Computed values

a free-standing (111) film of 2 cation layers cut from polar orthorhombic (Pca21) HfO2, polar axis c, with 4 H2O taken up on each face and 1 × (H⁺ taken off on the positive face and H⁺ added on the negative face) per 45 Å² cell by one-shot HSE06 on r2SCAN+rVV10 orbitals and geometries (remark: not checked against measurements; some molecules are loosely bound and turn easily; sensitive to the arrangement of H; the k-mesh can miss a band edge) → ionization potential E_vac − E_VBM at the positively polarized surface 6.96 eV, E_vac − E_VBM at the negative polar surface 5.94 eV
freestanding (110)-oriented tetragonal Hf0.5Zr0.5O2 (P42/nmc) thin film with a thickness of 6 cation layers, indexed on a 3.6 × 3.6 × 5.2 Å cell, Hf and Zr in alternate planes, at +1.5% biaxial strain, bare, held to its symmetry by one-shot HSE06 on r2SCAN+rVV10 orbitals and geometries (remark: not checked against measurements; keeps its phase only while its symmetry is held; the k-mesh can miss a band edge) → average ionization potential of the two surfaces 8.00 eV, electron affinity averaged over both surfaces 3.12 eV, calculated band gap (counting any surface states) 4.87 eV
m-ZrO2 (011) slab in vacuum (P21/c, 8 cation layers), NH3 uptake: 1 per 38 Å² per face by r2SCAN+rVV10 (remark: not checked against measurements; sensitive to the arrangement of H; the k-mesh can miss a band edge) → average ionization potential of the two surfaces 5.92 eV, electron affinity averaged over both surfaces 1.85 eV, calculated band gap (counting any surface states) 4.06 eV
a free-standing (001) film of 6 cation layers cut from anatase (I41/amd) TiO2, 2×2 cell, with 3 H2O taken up on each face per 57 Å² cell by r2SCAN+rVV10 (remark: the same calculation in HSE06 missed its lab check; sensitive to the arrangement of H; the k-mesh can miss a band edge) → ionization energy from the bulk VBM averaged over both surfaces 7.13 eV
isolated slab of 7 cation layers cleaved from bulk Fm-3m fluorite CeO2 parallel to (100), uncovered surfaces by r2SCAN+rVV10 (remark: not checked against measurements; the k-mesh can miss a band edge) → average ionization potential of the two surfaces 7.21 eV, electron affinity averaged over both surfaces 5.35 eV, calculated band gap (counting any surface states) 1.86 eV